First-principles data

r²SCAN-D4//ωB97X-D3(BJ) run on SnF⁻ + F dissociation channel of electron attachment to an isolated SnF2 molecule (remark: not checked against measurements) finished: thermodynamic threshold energy at 0 K = 4.03 eV